Calculated properties

Crystal; Theory; Remark; Result; measured
cubic GaP (110)/cubic ZnS (110) interface; r2SCAN+rVV10; -; valence offset (film less substrate) 0.92 eV; the interface of ZnS with GaP: valence band offset = 0.83 eV (GaP's edge is the higher)
spinel ZnRh₂O₄ (111) contacted by α2-Ti₃Al (0001); r2SCAN+rVV10 with HSE06 band edges; this method failed a lab check: a barrier's change between two metals on one substrate; "electron barrier 0.56 eV; hole barrier 2.38 eV"; -
crystalline VC on ZrO₂, interfacial oxygen 4.5 nm⁻²; r2SCAN with HSE06 band edges; "a learned potential made the glass; doubtful"; hole barrier 3.837 eV; -
La3Tc on amorphous Al2O3; r2SCAN with HSE06 band edges; "a learned potential made the glass; doubtful"; hole barrier 4.858 eV; -